Relaxed structures from a DFT study of these cases:
- dicobalt hexacarbonyl tert-butylacetylene adsorbed on bare TiN(100)
- the reaction CCTBA → Co2(CO)6* + C6H10* (CCTBA = dicobalt hexacarbonyl tert-butylacetylene) on bare TiN(100)
- the reaction CCTBA → Co2(CO)5(C6H10)* + CO* (CCTBA = dicobalt hexacarbonyl tert-butylacetylene) on bare TiN(100)
- the reaction CCTBA → C12H9Co2O6* + H* (by C-H scission, with the H going to the surface's N; CCTBA = dicobalt hexacarbonyl tert-butylacetylene) on bare TiN(100)

They can include metastable forms and reference structures, such as a clean host or a free molecule. Learned potentials proposed many of the starting structures, and made any amorphous part.

A slab (C12Co2H10N52O6Ti52), relaxed in r2SCAN+rVV10 with the first 52 atoms held:
134
Lattice="10.77 0 0 0 10.77 0 0 0 30" pbc="T T F"
N 0 0 6
Ti 2.071 0.414 6
N 4.142 0.828 6
Ti 6.214 1.243 6
N 8.285 1.657 6
Ti 10.356 2.071 6
N 1.657 2.485 6
Ti 3.728 2.9 6
N 5.799 3.314 6
Ti 7.87 3.728 6
N 9.942 4.142 6
Ti 1.243 4.557 6
N 3.314 4.971 6
Ti 5.385 5.385 6
N 7.456 5.799 6
Ti 9.527 6.214 6
N 0.828 6.628 6
Ti 2.9 7.042 6
N 4.971 7.456 6
Ti 7.042 7.87 6
N 9.113 8.285 6
Ti 0.414 8.699 6
N 2.485 9.113 6
Ti 4.557 9.527 6
N 6.628 9.942 6
Ti 8.699 10.356 6
Ti 0 0 8.112
N 2.071 0.414 8.112
Ti 4.142 0.828 8.112
N 6.214 1.243 8.112
Ti 8.285 1.657 8.112
N 10.356 2.071 8.112
Ti 1.657 2.485 8.112
N 3.728 2.9 8.112
Ti 5.799 3.314 8.112
N 7.87 3.728 8.112
Ti 9.942 4.142 8.112
N 1.243 4.557 8.112
Ti 3.314 4.971 8.112
N 5.385 5.385 8.112
Ti 7.456 5.799 8.112
N 9.527 6.214 8.112
Ti 0.828 6.628 8.112
N 2.9 7.042 8.112
Ti 4.971 7.456 8.112
N 7.042 7.87 8.112
Ti 9.113 8.285 8.112
N 0.414 8.699 8.112
Ti 2.485 9.113 8.112
N 4.557 9.527 8.112
Ti 6.628 9.942 8.112
N 8.699 10.356 8.112
Ti 2.059 0.412 10.227
N 4.145 0.828 10.244
Ti 6.233 1.228 10.23
N 8.285 1.654 10.248
Ti 10.342 2.048 10.236
N 1.654 2.483 10.241
Ti 3.732 2.904 10.223
N 5.802 3.316 10.241
Ti 7.87 3.728 10.232
N 9.94 4.14 10.241
Ti 1.24 4.552 10.223
N 3.318 4.973 10.241
Ti 5.399 5.408 10.237
N 7.456 5.802 10.249
Ti 9.508 6.228 10.228
N 0.826 6.629 10.244
Ti 2.912 7.044 10.227
N 4.975 7.46 10.247
Ti 0.391 8.707 10.228
N 2.485 9.113 10.237
Ti 4.58 9.52 10.228
N 10.765 10.766 10.246
Ti 7.047 7.883 10.254
N 9.109 8.286 10.268
N 6.632 9.941 10.269
Ti 8.692 10.344 10.254
Ti 4.137 0.834 12.236
Ti 1.655 2.484 12.237
Ti 5.798 3.319 12.233
Ti 9.944 4.138 12.232
Ti 3.315 4.972 12.237
Ti 0.835 6.624 12.236
Ti 2.485 9.114 12.225
Ti 0.006 0.001 12.311
N 6.19 1.258 12.33
Ti 8.286 1.665 12.311
Ti 7.456 5.792 12.312
N 9.552 6.199 12.327
Ti 4.964 7.453 12.311
N 7.045 7.871 12.324
N 0.434 8.681 12.325
N 4.533 9.545 12.32
N 8.696 10.355 12.325
N 2.079 0.416 12.369
N 10.363 2.079 12.371
N 3.726 2.902 12.381
N 7.871 3.729 12.357
N 1.245 4.554 12.381
N 5.378 5.378 12.374
N 2.891 7.041 12.37
Ti 9.119 8.277 12.366
Ti 6.62 9.948 12.373
O 8.091 1.516 14.531
O 7.687 5.966 14.531
O 5.049 7.74 14.515
O 10.694 10.506 14.505
C 7.452 0.566 14.835
C 8.343 6.912 14.812
C 5.67 8.721 14.761
C 10.051 9.561 14.817
Co 9.202 8.232 15.495
Co 6.528 10.031 15.459
C 5.251 0.023 16.404
C 10.413 7.412 16.476
C 7.42 8.513 16.513
H 9.581 1.17 16.695
C 8.146 9.556 16.774
O 4.359 0.554 16.9
O 0.495 6.833 16.988
H 6.876 7.706 16.972
H 10.721 10.675 17.177
C 9.865 0.496 17.504
H 7.26 1.229 17.809
C 8.702 10.368 17.919
H 10.177 1.101 18.358
C 7.586 0.466 18.516
H 9.977 8.736 18.613
H 6.721 10.635 18.799
C 9.183 9.378 18.993
H 8.362 8.748 19.34
H 7.967 0.964 19.41
H 9.576 9.936 19.845

A slab (C12Co2H10N52O6Ti52), relaxed in r2SCAN+rVV10 with the first 52 atoms held:
134
Lattice="10.77 0 0 0 10.77 0 0 0 30" pbc="T T F"
N 0 0 6
Ti 2.071 0.414 6
N 4.142 0.828 6
Ti 6.214 1.243 6
N 8.285 1.657 6
Ti 10.356 2.071 6
N 1.657 2.485 6
Ti 3.728 2.9 6
N 5.799 3.314 6
Ti 7.87 3.728 6
N 9.942 4.142 6
Ti 1.243 4.557 6
N 3.314 4.971 6
Ti 5.385 5.385 6
N 7.456 5.799 6
Ti 9.527 6.214 6
N 0.828 6.628 6
Ti 2.9 7.042 6
N 4.971 7.456 6
Ti 7.042 7.87 6
N 9.113 8.285 6
Ti 0.414 8.699 6
N 2.485 9.113 6
Ti 4.557 9.527 6
N 6.628 9.942 6
Ti 8.699 10.356 6
Ti 0 0 8.112
N 2.071 0.414 8.112
Ti 4.142 0.828 8.112
N 6.214 1.243 8.112
Ti 8.285 1.657 8.112
N 10.356 2.071 8.112
Ti 1.657 2.485 8.112
N 3.728 2.9 8.112
Ti 5.799 3.314 8.112
N 7.87 3.728 8.112
Ti 9.942 4.142 8.112
N 1.243 4.557 8.112
Ti 3.314 4.971 8.112
N 5.385 5.385 8.112
Ti 7.456 5.799 8.112
N 9.527 6.214 8.112
Ti 0.828 6.628 8.112
N 2.9 7.042 8.112
Ti 4.971 7.456 8.112
N 7.042 7.87 8.112
Ti 9.113 8.285 8.112
N 0.414 8.699 8.112
Ti 2.485 9.113 8.112
N 4.557 9.527 8.112
Ti 6.628 9.942 8.112
N 8.699 10.356 8.112
N 4.137 0.825 10.246
Ti 6.201 1.241 10.227
N 8.287 1.656 10.244
Ti 10.376 2.056 10.23
N 1.657 2.483 10.248
Ti 3.715 2.876 10.236
N 5.796 3.311 10.241
Ti 7.874 3.732 10.223
N 9.944 4.145 10.241
Ti 1.243 4.556 10.232
N 3.312 4.968 10.241
Ti 5.382 5.381 10.223
N 7.46 5.802 10.241
Ti 9.541 6.237 10.237
N 0.828 6.63 10.249
Ti 2.88 7.057 10.229
N 4.969 7.457 10.243
Ti 7.055 7.873 10.227
N 9.118 8.288 10.246
Ti 4.534 9.535 10.228
N 6.628 9.942 10.237
Ti 8.722 10.349 10.229
N 0.004 -0.001 10.269
Ti 2.064 0.403 10.255
Ti 0.42 8.711 10.255
N 2.481 9.114 10.268
Ti 8.279 1.663 12.237
Ti 5.798 3.313 12.237
Ti 9.941 4.147 12.233
Ti 3.316 4.966 12.232
Ti 7.458 5.8 12.237
Ti 4.977 7.452 12.235
Ti 6.627 9.942 12.225
N 2.069 0.413 12.325
Ti 4.149 0.83 12.311
N 10.332 2.086 12.33
Ti 1.659 2.493 12.311
Ti 0.828 6.62 12.312
N 2.925 7.027 12.327
Ti 9.107 8.281 12.311
N 0.417 8.699 12.324
N 4.576 9.509 12.326
N 8.675 10.374 12.32
Ti 10.761 0.007 12.375
N 6.222 1.244 12.37
N 3.736 2.907 12.371
N 7.868 3.731 12.381
N 1.243 4.557 12.357
N 5.388 5.382 12.381
N 9.521 6.206 12.374
N 7.033 7.869 12.37
Ti 2.492 9.106 12.365
O 4.066 0.562 14.508
O 1.465 2.349 14.532
O 1.061 6.795 14.532
O 9.192 8.565 14.515
C 0.826 1.397 14.83
C 1.715 7.741 14.817
C 9.813 9.548 14.755
C 3.42 10.39 14.823
Co 10.667 0.093 15.449
Co 2.566 9.065 15.502
C 9.383 0.868 16.372
C 3.77 8.253 16.495
C 0.779 9.346 16.512
H 2.97 1.983 16.693
C 1.503 10.391 16.774
O 8.489 1.411 16.851
O 4.62 7.68 17.019
H 0.234 8.54 16.971
H 4.085 0.707 17.202
C 3.234 1.313 17.512
H 0.637 2.087 17.776
C 2.052 0.435 17.92
H 3.543 1.921 18.365
C 0.942 1.325 18.493
H 3.289 9.558 18.644
H 0.064 0.74 18.77
C 2.503 10.218 19.009
H 1.318 1.826 19.388
H 1.667 9.608 19.353
H 2.898 0.007 19.86

A slab (C12Co2H10N52O6Ti52), relaxed in r2SCAN+rVV10 with the first 52 atoms held:
134
Lattice="10.77 0 0 0 10.77 0 0 0 30" pbc="T T F"
N 0 0 6
Ti 2.071 0.414 6
N 4.142 0.828 6
Ti 6.214 1.243 6
N 8.285 1.657 6
Ti 10.356 2.071 6
N 1.657 2.485 6
Ti 3.728 2.9 6
N 5.799 3.314 6
Ti 7.87 3.728 6
N 9.942 4.142 6
Ti 1.243 4.557 6
N 3.314 4.971 6
Ti 5.385 5.385 6
N 7.456 5.799 6
Ti 9.527 6.214 6
N 0.828 6.628 6
Ti 2.9 7.042 6
N 4.971 7.456 6
Ti 7.042 7.87 6
N 9.113 8.285 6
Ti 0.414 8.699 6
N 2.485 9.113 6
Ti 4.557 9.527 6
N 6.628 9.942 6
Ti 8.699 10.356 6
Ti 0 0 8.112
N 2.071 0.414 8.112
Ti 4.142 0.828 8.112
N 6.214 1.243 8.112
Ti 8.285 1.657 8.112
N 10.356 2.071 8.112
Ti 1.657 2.485 8.112
N 3.728 2.9 8.112
Ti 5.799 3.314 8.112
N 7.87 3.728 8.112
Ti 9.942 4.142 8.112
N 1.243 4.557 8.112
Ti 3.314 4.971 8.112
N 5.385 5.385 8.112
Ti 7.456 5.799 8.112
N 9.527 6.214 8.112
Ti 0.828 6.628 8.112
N 2.9 7.042 8.112
Ti 4.971 7.456 8.112
N 7.042 7.87 8.112
Ti 9.113 8.285 8.112
N 0.414 8.699 8.112
Ti 2.485 9.113 8.112
N 4.557 9.527 8.112
Ti 6.628 9.942 8.112
N 8.699 10.356 8.112
N 0.003 0.001 10.248
Ti 6.199 1.223 10.228
N 8.287 1.655 10.241
Ti 10.379 2.058 10.236
N 1.661 2.48 10.246
Ti 3.721 2.877 10.228
N 5.798 3.312 10.244
Ti 7.875 3.725 10.223
N 9.944 4.139 10.241
Ti 1.245 4.545 10.227
N 3.314 4.971 10.237
Ti 5.383 5.397 10.227
N 7.454 5.803 10.241
Ti 9.523 6.217 10.223
N 0.829 6.63 10.244
Ti 2.907 7.065 10.228
N 4.967 7.461 10.247
Ti 7.019 7.884 10.237
N 9.111 8.287 10.241
Ti 0.43 8.719 10.229
N 6.625 9.941 10.249
Ti 8.699 10.356 10.232
Ti 2.083 0.407 10.254
N 4.141 0.824 10.268
N 2.486 9.117 10.269
Ti 4.544 9.533 10.254
Ti 8.289 1.659 12.232
Ti 5.804 3.32 12.237
Ti 9.943 4.141 12.237
Ti 3.313 4.97 12.225
Ti 7.455 5.801 12.237
Ti 0.823 6.622 12.237
Ti 9.109 8.284 12.233
Ti 10.762 0.002 12.312
N 2.073 0.412 12.324
N 6.229 1.268 12.325
Ti 1.655 2.492 12.31
N 3.746 2.919 12.325
N 2.882 7.019 12.32
Ti 4.974 7.45 12.311
N 0.4 8.675 12.329
N 4.556 9.53 12.324
Ti 6.636 9.941 12.312
Ti 4.15 0.835 12.367
N 10.348 2.079 12.371
N 7.873 3.731 12.381
N 1.241 4.565 12.369
N 5.386 5.376 12.37
N 9.525 6.211 12.381
N 7.05 7.864 12.374
Ti 2.479 9.105 12.374
N 8.699 10.356 12.357
O 1.918 2.411 14.506
O 4.691 7.534 14.514
O 6.459 10.173 14.527
O 0.143 10.577 14.529
C 5.515 0.063 14.806
C 2.865 1.771 14.821
C 3.709 8.154 14.762
C 1.096 9.939 14.83
Co 4.197 0.923 15.491
Co 2.398 9.013 15.456
C 1.628 7.737 16.395
C 5.024 2.132 16.47
C 3.922 9.907 16.503
H 0.482 1.271 16.705
C 2.878 10.629 16.77
O 1.088 6.846 16.884
O 5.606 2.983 16.981
H 4.731 9.364 16.959
H 1.738 2.424 17.18
C 1.157 1.563 17.51
H 0.447 9.725 17.826
C 2.069 0.408 17.921
H 0.554 1.868 18.368
C 1.216 10.055 18.524
H 3.692 1.7 18.603
H 1.826 9.194 18.799
C 3.062 0.9 18.987
H 3.702 0.085 19.329
H 0.724 10.431 19.424
H 2.506 1.287 19.843

A slab (C12Co2H10N52O6Ti52), relaxed in r2SCAN+rVV10 with the first 52 atoms held:
134
Lattice="10.77 0 0 0 10.77 0 0 0 30" pbc="T T F"
N 0 0 6
Ti 2.071 0.414 6
N 4.142 0.828 6
Ti 6.214 1.243 6
N 8.285 1.657 6
Ti 10.356 2.071 6
N 1.657 2.485 6
Ti 3.728 2.9 6
N 5.799 3.314 6
Ti 7.87 3.728 6
N 9.942 4.142 6
Ti 1.243 4.557 6
N 3.314 4.971 6
Ti 5.385 5.385 6
N 7.456 5.799 6
Ti 9.527 6.214 6
N 0.828 6.628 6
Ti 2.9 7.042 6
N 4.971 7.456 6
Ti 7.042 7.87 6
N 9.113 8.285 6
Ti 0.414 8.699 6
N 2.485 9.113 6
Ti 4.557 9.527 6
N 6.628 9.942 6
Ti 8.699 10.356 6
Ti 0 0 8.112
N 2.071 0.414 8.112
Ti 4.142 0.828 8.112
N 6.214 1.243 8.112
Ti 8.285 1.657 8.112
N 10.356 2.071 8.112
Ti 1.657 2.485 8.112
N 3.728 2.9 8.112
Ti 5.799 3.314 8.112
N 7.87 3.728 8.112
Ti 9.942 4.142 8.112
N 1.243 4.557 8.112
Ti 3.314 4.971 8.112
N 5.385 5.385 8.112
Ti 7.456 5.799 8.112
N 9.527 6.214 8.112
Ti 0.828 6.628 8.112
N 2.9 7.042 8.112
Ti 4.971 7.456 8.112
N 7.042 7.87 8.112
Ti 9.113 8.285 8.112
N 0.414 8.699 8.112
Ti 2.485 9.113 8.112
N 4.557 9.527 8.112
Ti 6.628 9.942 8.112
N 8.699 10.356 8.112
Ti 2.071 0.41 10.249
Ti 6.219 1.229 10.235
N 8.288 1.659 10.242
Ti 10.36 2.052 10.23
Ti 3.731 2.879 10.241
N 5.8 3.312 10.241
Ti 7.873 3.728 10.224
N 9.944 4.141 10.239
Ti 1.242 4.561 10.235
N 3.312 4.966 10.243
Ti 5.382 5.386 10.217
N 7.455 5.803 10.247
Ti 9.533 6.229 10.228
N 0.825 6.63 10.245
Ti 2.878 7.042 10.231
N 4.968 7.46 10.237
Ti 7.056 7.889 10.229
Ti 0.393 8.704 10.235
N 2.483 9.114 10.246
Ti 4.57 9.543 10.229
Ti 8.698 10.353 10.237
N 4.145 0.825 10.265
N 1.659 2.481 10.25
N 9.112 8.286 10.255
N 6.631 9.945 10.25
N 0 10.768 10.269
Ti 5.793 3.322 12.234
Ti 9.945 4.152 12.23
Ti 3.312 4.97 12.241
Ti 4.963 7.456 12.22
Ti 2.478 9.116 12.24
Ti 4.168 0.804 12.332
N 6.228 1.269 12.319
Ti 8.292 1.702 12.282
Ti 1.662 2.473 12.251
N 7.866 3.75 12.345
Ti 7.442 5.803 12.258
N 9.512 6.19 12.324
Ti 0.839 6.624 12.309
N 7.034 7.87 12.332
Ti 9.105 8.25 12.335
N 0.421 8.703 12.317
N 4.55 9.501 12.318
Ti 6.666 9.938 12.337
N 8.692 10.364 12.288
N 2.077 0.406 12.399
N 10.365 2.083 12.354
N 3.733 2.902 12.395
N 1.246 4.547 12.38
N 5.379 5.388 12.379
N 2.906 7.041 12.379
Ti 10.744 10.76 12.362
O 0.542 6.836 14.52
O 10.281 10.51 14.514
O 4.781 0.332 14.617
O 8.388 2.073 14.606
C 10.272 7.38 14.702
C 5.824 10.533 14.701
H 6.206 7.668 14.752
C 9.329 9.872 14.914
C 7.977 1.081 15.078
H 9.412 4.426 15.142
H 6.832 4.058 15.185
C 7.092 7.269 15.192
Co 7.425 10.276 15.374
Co 8.961 8.178 15.46
C 7.77 6.465 15.857
C 9.355 4.592 16.223
C 6.848 4.264 16.258
H 5.894 4.711 16.544
H 10.179 5.242 16.516
C 8.009 5.213 16.607
H 9.476 3.626 16.716
H 6.964 3.316 16.788
C 7.014 9.771 17.016
C 9.594 8.319 17.094
C 7.989 5.501 18.115
O 10.135 8.438 18.098
O 6.724 9.517 18.097
H 7.055 5.982 18.408
H 8.816 6.145 18.408
H 8.081 4.559 18.66

A slab (C12Co2H10N52O6Ti52), relaxed in r2SCAN+rVV10 with the first 52 atoms held:
134
Lattice="10.77 0 0 0 10.77 0 0 0 30" pbc="T T F"
N 0 0 6
Ti 2.071 0.414 6
N 4.142 0.828 6
Ti 6.214 1.243 6
N 8.285 1.657 6
Ti 10.356 2.071 6
N 1.657 2.485 6
Ti 3.728 2.9 6
N 5.799 3.314 6
Ti 7.87 3.728 6
N 9.942 4.142 6
Ti 1.243 4.557 6
N 3.314 4.971 6
Ti 5.385 5.385 6
N 7.456 5.799 6
Ti 9.527 6.214 6
N 0.828 6.628 6
Ti 2.9 7.042 6
N 4.971 7.456 6
Ti 7.042 7.87 6
N 9.113 8.285 6
Ti 0.414 8.699 6
N 2.485 9.113 6
Ti 4.557 9.527 6
N 6.628 9.942 6
Ti 8.699 10.356 6
Ti 0 0 8.112
N 2.071 0.414 8.112
Ti 4.142 0.828 8.112
N 6.214 1.243 8.112
Ti 8.285 1.657 8.112
N 10.356 2.071 8.112
Ti 1.657 2.485 8.112
N 3.728 2.9 8.112
Ti 5.799 3.314 8.112
N 7.87 3.728 8.112
Ti 9.942 4.142 8.112
N 1.243 4.557 8.112
Ti 3.314 4.971 8.112
N 5.385 5.385 8.112
Ti 7.456 5.799 8.112
N 9.527 6.214 8.112
Ti 0.828 6.628 8.112
N 2.9 7.042 8.112
Ti 4.971 7.456 8.112
N 7.042 7.87 8.112
Ti 9.113 8.285 8.112
N 0.414 8.699 8.112
Ti 2.485 9.113 8.112
N 4.557 9.527 8.112
Ti 6.628 9.942 8.112
N 8.699 10.356 8.112
Ti 2.089 0.4 10.234
N 4.148 0.825 10.24
Ti 6.222 1.225 10.241
Ti 10.346 2.066 10.228
N 1.657 2.481 10.24
Ti 3.734 2.886 10.224
N 5.801 3.313 10.239
Ti 7.871 3.727 10.233
N 9.939 4.145 10.242
Ti 1.239 4.559 10.221
N 3.316 4.972 10.242
Ti 5.395 5.402 10.227
N 7.453 5.801 10.249
Ti 9.504 6.222 10.236
N 0.825 6.629 10.24
Ti 2.909 7.061 10.226
Ti 7.035 7.881 10.247
N 9.11 8.286 10.242
Ti 0.411 8.699 10.233
N 2.487 9.113 10.249
Ti 4.568 9.527 10.248
Ti 8.681 10.352 10.24
N 0.001 10.768 10.242
N 8.285 1.656 10.257
N 4.972 7.46 10.261
N 6.627 9.94 10.263
Ti 0.006 -0.001 12.234
Ti 1.657 2.485 12.233
Ti 5.798 3.314 12.228
Ti 9.942 4.149 12.238
Ti 3.311 4.966 12.232
Ti 0.827 6.627 12.232
Ti 4.13 0.834 12.293
N 6.222 1.266 12.329
Ti 8.298 1.676 12.324
N 5.366 5.371 12.334
Ti 7.451 5.794 12.311
N 2.891 7.019 12.334
Ti 4.966 7.451 12.326
N 7.035 7.864 12.316
Ti 9.123 8.272 12.296
Ti 2.48 9.108 12.312
N 4.554 9.521 12.316
N 8.72 10.376 12.325
N 2.063 0.42 12.37
N 10.369 2.077 12.371
N 3.725 2.909 12.369
N 7.87 3.731 12.364
N 1.242 4.555 12.381
N 9.535 6.206 12.373
N 0.416 8.697 12.363
Ti 6.632 9.946 12.362
O 4.302 0.734 14.519
O 8.919 8.417 14.51
O 2.701 8.858 14.543
O 7.128 5.883 14.563
C 5.281 0.112 14.742
O 8.284 1.649 14.67
C 7.975 9.11 14.683
C 6.218 6.542 14.929
C 3.671 8.301 14.926
C 7.718 0.819 15.294
Co 6.734 10.137 15.271
Co 5.015 7.525 15.673
C 6.587 8.549 16.573
H 3.159 10.747 16.658
C 5.525 9.26 16.794
C 4.29 6.436 16.857
H 7.418 8.063 17.052
H 5.292 1.213 17.371
H 2.781 9.187 17.4
O 3.765 5.657 17.521
C 3.281 10.143 17.557
C 4.756 9.938 17.9
C 5.406 0.523 18.207
H 6.472 0.411 18.412
H 2.787 10.659 18.383
H 4.448 8.046 18.945
H 4.925 0.96 19.085
C 4.867 9.033 19.139
H 5.909 8.916 19.443
H 4.313 9.482 19.966

A slab (C12Co2H10N52O6Ti52), relaxed in r2SCAN+rVV10 with the first 52 atoms held:
134
Lattice="10.77 0 0 0 10.77 0 0 0 30" pbc="T T F"
N 0 0 6
Ti 2.071 0.414 6
N 4.142 0.828 6
Ti 6.214 1.243 6
N 8.285 1.657 6
Ti 10.356 2.071 6
N 1.657 2.485 6
Ti 3.728 2.9 6
N 5.799 3.314 6
Ti 7.87 3.728 6
N 9.942 4.142 6
Ti 1.243 4.557 6
N 3.314 4.971 6
Ti 5.385 5.385 6
N 7.456 5.799 6
Ti 9.527 6.214 6
N 0.828 6.628 6
Ti 2.9 7.042 6
N 4.971 7.456 6
Ti 7.042 7.87 6
N 9.113 8.285 6
Ti 0.414 8.699 6
N 2.485 9.113 6
Ti 4.557 9.527 6
N 6.628 9.942 6
Ti 8.699 10.356 6
Ti 0 0 8.112
N 2.071 0.414 8.112
Ti 4.142 0.828 8.112
N 6.214 1.243 8.112
Ti 8.285 1.657 8.112
N 10.356 2.071 8.112
Ti 1.657 2.485 8.112
N 3.728 2.9 8.112
Ti 5.799 3.314 8.112
N 7.87 3.728 8.112
Ti 9.942 4.142 8.112
N 1.243 4.557 8.112
Ti 3.314 4.971 8.112
N 5.385 5.385 8.112
Ti 7.456 5.799 8.112
N 9.527 6.214 8.112
Ti 0.828 6.628 8.112
N 2.9 7.042 8.112
Ti 4.971 7.456 8.112
N 7.042 7.87 8.112
Ti 9.113 8.285 8.112
N 0.414 8.699 8.112
Ti 2.485 9.113 8.112
N 4.557 9.527 8.112
Ti 6.628 9.942 8.112
N 8.699 10.356 8.112
N 10.769 0.002 10.243
Ti 2.083 0.416 10.231
Ti 6.217 1.244 10.247
Ti 10.339 2.077 10.243
N 1.657 2.483 10.245
Ti 3.743 2.887 10.232
N 5.803 3.313 10.248
Ti 7.874 3.712 10.244
Ti 1.231 4.551 10.228
N 3.312 4.969 10.239
Ti 5.39 5.375 10.218
N 7.456 5.797 10.24
Ti 9.527 6.203 10.228
N 0.827 6.627 10.24
Ti 2.898 7.047 10.221
N 4.974 7.46 10.242
Ti 7.051 7.889 10.229
N 9.112 8.282 10.244
Ti 0.397 8.697 10.233
N 2.486 9.115 10.241
Ti 4.573 9.549 10.232
Ti 8.684 10.359 10.234
N 4.146 0.83 10.253
N 8.281 1.655 10.263
N 9.938 4.139 10.254
N 6.63 9.947 10.263
Ti 1.661 2.485 12.238
Ti 3.312 4.976 12.23
Ti 7.453 5.796 12.231
Ti 0.83 6.631 12.237
Ti 4.97 7.46 12.231
Ti 2.487 9.112 12.236
Ti 0.012 10.756 12.241
Ti 4.145 0.822 12.319
N 6.213 1.258 12.312
Ti 8.274 1.657 12.335
Ti 5.781 3.328 12.315
Ti 9.948 4.153 12.329
N 5.377 5.404 12.347
N 9.527 6.215 12.342
N 7.026 7.857 12.331
Ti 9.111 8.264 12.301
N 4.554 9.511 12.349
N 8.72 10.345 12.3
N 2.07 0.41 12.376
N 10.373 2.069 12.361
N 3.711 2.908 12.353
N 7.866 3.739 12.356
N 1.255 4.561 12.361
N 2.9 7.042 12.381
N 0.423 8.695 12.38
Ti 6.644 9.942 12.351
H 9.191 1.122 14.151
O 5.629 3.433 14.514
O 8.792 8.247 14.541
O 4.456 0.65 14.578
O 9.981 4.253 14.556
C 5.542 0.271 14.844
C 8.021 9.097 14.831
C 8.37 1.181 14.878
H 10.528 9.979 15.03
H 0.437 0.863 15.148
C 6.522 3.18 15.244
C 9.242 3.724 15.316
Co 7.075 10.432 15.362
C 0.162 10.734 15.713
Co 7.985 2.783 16.012
C 8.654 0.858 16.143
H 1.078 10.329 16.151
C 9.917 0.322 16.82
C 6.574 10.05 17
H 9.26 9.024 17.116
H 10.764 2.307 17.158
C 10.558 1.392 17.713
C 9.651 9.862 17.692
C 7.75 3.006 17.755
H 0.729 1.008 18.115
O 6.219 9.815 18.062
H 10.582 9.545 18.166
H 8.937 10.1 18.481
H 9.908 1.641 18.551
O 7.571 3.165 18.875

A slab (C12Co2H10N52O6Ti52), relaxed in r2SCAN+rVV10 with the first 52 atoms held:
134
Lattice="10.77 0 0 0 10.77 0 0 0 30" pbc="T T F"
N 0 0 6
Ti 2.071 0.414 6
N 4.142 0.828 6
Ti 6.214 1.243 6
N 8.285 1.657 6
Ti 10.356 2.071 6
N 1.657 2.485 6
Ti 3.728 2.9 6
N 5.799 3.314 6
Ti 7.87 3.728 6
N 9.942 4.142 6
Ti 1.243 4.557 6
N 3.314 4.971 6
Ti 5.385 5.385 6
N 7.456 5.799 6
Ti 9.527 6.214 6
N 0.828 6.628 6
Ti 2.9 7.042 6
N 4.971 7.456 6
Ti 7.042 7.87 6
N 9.113 8.285 6
Ti 0.414 8.699 6
N 2.485 9.113 6
Ti 4.557 9.527 6
N 6.628 9.942 6
Ti 8.699 10.356 6
Ti 0 0 8.112
N 2.071 0.414 8.112
Ti 4.142 0.828 8.112
N 6.214 1.243 8.112
Ti 8.285 1.657 8.112
N 10.356 2.071 8.112
Ti 1.657 2.485 8.112
N 3.728 2.9 8.112
Ti 5.799 3.314 8.112
N 7.87 3.728 8.112
Ti 9.942 4.142 8.112
N 1.243 4.557 8.112
Ti 3.314 4.971 8.112
N 5.385 5.385 8.112
Ti 7.456 5.799 8.112
N 9.527 6.214 8.112
Ti 0.828 6.628 8.112
N 2.9 7.042 8.112
Ti 4.971 7.456 8.112
N 7.042 7.87 8.112
Ti 9.113 8.285 8.112
N 0.414 8.699 8.112
Ti 2.485 9.113 8.112
N 4.557 9.527 8.112
Ti 6.628 9.942 8.112
N 8.699 10.356 8.112
N 0.002 0.004 10.232
Ti 2.08 0.421 10.217
N 4.143 0.832 10.249
Ti 6.21 1.264 10.225
N 8.282 1.658 10.245
Ti 10.34 2.084 10.224
N 1.659 2.488 10.243
Ti 3.757 2.903 10.25
Ti 1.243 4.556 10.236
N 3.317 4.969 10.245
Ti 5.398 5.367 10.24
Ti 9.511 6.191 10.223
N 0.828 6.627 10.235
Ti 2.924 7.037 10.239
Ti 7.031 7.848 10.229
N 9.111 8.283 10.236
Ti 0.416 8.698 10.212
N 2.486 9.113 10.235
Ti 4.555 9.535 10.221
N 6.628 9.946 10.235
Ti 8.697 10.371 10.209
N 5.798 3.314 10.284
Ti 7.849 3.724 10.251
N 9.937 4.14 10.253
N 7.454 5.792 10.263
N 4.974 7.456 10.253
Ti 1.649 2.466 12.234
Ti 0.8 6.642 12.228
Ti 9.116 8.306 12.223
Ti 2.463 9.111 12.23
Ti 6.646 9.962 12.224
Ti 0.003 10.765 12.224
Ti 4.115 0.787 12.33
Ti 8.331 1.641 12.318
N 10.373 2.06 12.349
N 7.872 3.707 12.295
Ti 9.969 4.136 12.323
Ti 3.209 4.977 12.259
Ti 7.551 5.822 12.34
Ti 4.968 7.579 12.299
N 7.064 7.888 12.32
N 4.553 9.536 12.345
N 8.711 10.338 12.341
N 2.053 0.409 12.356
N 6.221 1.226 12.355
N 3.71 2.894 12.358
N 1.23 4.556 12.385
N 5.339 5.425 12.357
N 9.532 6.236 12.355
N 2.885 7.057 12.368
N 0.413 8.704 12.377
Ti 5.812 3.193 12.476
H 5.529 5.244 13.367
O 4.106 0.602 14.535
O 8.482 1.525 14.494
H 2.832 4.493 14.472
O 5.365 7.633 14.55
C 5.753 3.683 14.565
O 9.604 4.346 14.555
C 8.519 4.764 14.79
H 3.642 6.076 14.821
C 6.086 6.743 14.869
C 7.574 1.754 15.222
C 3.103 5.231 15.244
C 4.869 1.139 15.27
Co 6.976 5.338 15.287
H 2.159 5.605 15.65
C 5.193 3.991 15.699
Co 6.083 2.145 15.932
H 2.828 2.63 15.989
C 3.912 4.497 16.326
C 3.049 3.32 16.806
C 7.298 5.401 17.016
H 2.104 3.712 17.19
H 4.683 6.334 17.216
C 4.16 5.426 17.516
H 3.541 2.759 17.598
C 6.209 2.258 17.702
H 3.204 5.708 17.963
O 7.558 5.481 18.128
H 4.755 4.921 18.277
O 6.28 2.276 18.847
